At the optB88-vdW on rev-vdW-DF2 geometries level, an ordered monolayer of the amine C8H19N (R-NH2 → RNH2*, R = octyl) on bare (111)-oriented platinum surface (4.28 molecules per nm², 2 per cell) (remark: not checked against measurements) shows a reaction energy per molecule (from the uncoated surface and the gas, negative if favourable) of -1.86 eV.
At the r2SCAN with spin–orbit coupling level, La3Rh4Ge4 (Immm) (r2SCAN structure, axes a < b < c) shows a ballistic conductance per area (across the (111) plane) of 0.362 ×10¹⁵ S/m².
At the rev-vdW-DF2 level, an ordered monolayer of the alcohol C8H18O (R-OH → RO* + H*, R = octyl, H* on a surface anion) on clean α-Al2O3(1-102) surface (2.74 molecules per nm², 2 per cell) (remark: this kind of calculation missed its lab check; such tilts were far too large) shows a mean tilt of the tails from the surface normal of 63 degrees.
According to harmonic transition-state theory on r2SCAN+rVV10//rev-vdW-DF2, CH3CH(CH3)OH* dissociation to CH3CH(CH3)O* + H* on PF3/Mo(110) with 3.6 PF3 species/nm² (1.12 nm² cell) (remark: the same calculation in rev-vdW-DF2 missed its lab check on clean surfaces' barriers; any barrier to entering the layer is left out; may be too fast, as any rise to the separated fragments isn't counted) has a log10 of the reaction probability per collision from the gas (300 °C, if the layer doesn't block it) of 0.0.
At the PBEsol on r2SCAN geometries level, K migration by the vacancy mechanism in TiSi2 (Cmcm) (on Si's site, paired with a vacancy of Si, axes a < c < b, rich limits set by the pure elements or spontaneous vacancies, ignoring other compounds) (remark: the same calculation in r2SCAN missed its lab check; diffusion in real samples may be far faster) shows an activation energy of diffusion with equilibrium vacancies (Ti-rich) of 0.48 eV and an activation energy of diffusion with equilibrium vacancies (Si-rich) of 1.49 eV.
At the HSE06 ΔSCF on r2SCAN geometries level, a metal with a share of the trapped electrons at an O vacancy holding one H (charge -1; with two electrons trapped on metals) in a-GaZnO (Ga:Zn = 1:2) (remark: not checked against measurements; a learned potential made the glass; without the cell's charged background, about 0.2 eV higher per unit of positive charge; some sites may ionize in a larger cell; some sites include a lasting rearrangement of the glass; most sites are probably less stable than at charge +1) shows a core-level Ga 2p binding-energy shift (relative to its element's mean in the defect-free film, mean over 18 sites where that is Ga) of -0.60 eV, a core-level Ga 2p binding-energy shift (relative to its element's mean in the defect-free film, lowest of 18 sites where that is Ga) of -1.21 eV, a core-level Ga 2p binding-energy shift (relative to its element's mean in the defect-free film, highest of 18 sites where that is Ga) of 0.09 eV, a core-level Zn 2p binding-energy shift (relative to its element's mean in the defect-free film, mean over 25 sites where that is Zn) of -0.16 eV, a core-level Zn 2p binding-energy shift (relative to its element's mean in the defect-free film, lowest of 25 sites where that is Zn) of -0.71 eV and a core-level Zn 2p binding-energy shift (relative to its element's mean in the defect-free film, highest of 25 sites where that is Zn) of 0.46 eV.
At the HISS level, a complex of hydrogen with silicon-site gold close to where SiO2 meets (001)-oriented Si (3.6 Å into the Si from interface 1) (remark: one site in one model; shallow levels aren't counted) shows a stable charge with the Fermi level at the VBM of Si of 1 e and a stable charge with the Fermi level at the CBM of Si of -1 e.
According to r2SCAN with semicore states, an In atom (bonded to 5 O at 2.12 to 2.18 Å) (the lower in coupling of 2 such) in amorphous In2O3 (defect-free, quenched sample 7) (remark: such values missed their lab check, which had only other elements; a learned potential made the glass) has a quadrupole coupling C_Q of ¹¹⁵In of 282 MHz.
According to HSE, Sr_Hf–Si_Hf in m-hafnium dioxide (charge -1, spin 1/2, about C1 symmetry, nucleus: Hf with 7 O at 2.01 to 2.33 Å, 2.1 Å from the atom with the most spin) (remark: this charge is never the stable one) has a net spin on the atom (in its Voronoi cell) of -0.002 electrons and a net d spin on the atom (in its PAW sphere) of -0.002 electrons.
According to r2SCAN-D4//ωB97X-D3(BJ), the gas-phase protolysis Al(CH3)(NH2)2 + NH3 → Al(NH2)3 + CH4 (remark: the same calculation in ωB97M-V missed its lab check on activation energies) has an activation enthalpy at 298 K (from separated reactants, singlet path) of 28.8 kJ/mol.
At the r2SCAN+rVV10//rev-vdW-DF2 level, the decomposition of SiHCH2CHCH2* into SiCH2CHCH2* and H* over Ni/Si-terminated NiSi(010) (lattice constants ordered b < a < c) (remark: not checked against measurements) shows a reaction energy (each species adsorbed separately) of -0.06 eV.
At the optB88-vdW on rev-vdW-DF2 geometries level, an ordered monolayer of the carboxylic acid C13H23F3O2 (R-COOH → RCOO* + ½ H2, R = 12,12,12-trifluorododecyl) on bare NiAl(110) (3.46 molecules per nm², 2 per cell) (remark: this kind of calculation missed its lab check; such changes were mostly too negative; noisy by about 0.05 eV) shows a change in work function on coating of -0.93 eV.
According to r2SCAN+rVV10//rev-vdW-DF2, the reaction Al(CH3)3* → Al(CH3)2* + CH3* on Al-terminated RuAl(100) precovered with 1.9 PF3 per nm² (1.07 nm² cell) (remark: this method puts whole depositions too far uphill; an adsorbed state may be short-lived) has a reaction energy (each species adsorbed separately) of 0.51 eV.
According to r²SCAN, V_O near an interface of HfO2/SiO2/Si(110) (0.1 Å into the amorphous HfO2 from interface 2, the first interface of SiO2 with HfO2, at a site bonded to 2 Hf + 1 Si, Fermi level at the VBM of Si, against O2 molecules) (remark: one site in one model; a nearby site is lower; a lower state of another sort isn't counted; a lower structure may be missing; not checked against measurements) has a formation energy (charge +2) of 5.87 eV.
According to RPBE//rev-vdW-DF2, C–SiI3 bond scission in cyclo[C(CH3)(SiI3)CHCHCHCH]* giving (MeCp)* + SiI3* on Si-terminated ZrSi2(021) (lattice axes c < a < b) (remark: not checked against measurements) has a reaction energy (each species adsorbed separately) of -1.07 eV.
According to ωB97M-V/C-PCM//B3LYP-D4, the reaction HF + GeH2F(SiH3) → GeH2F2 + SiH4 in aqueous solution (undissociated molecules at 1 mol/L in pure water, no explicit solvent) (remark: checked against only a few measurements) has a Gibbs energy of reaction at 25 °C of -54.0 kJ/mol.